At the PBEsol+D3(BJ) level, a sheet of SbTeCl (P3m1) (2 layers) (remark: doubtful) shows an electron affinity of 5.92 eV.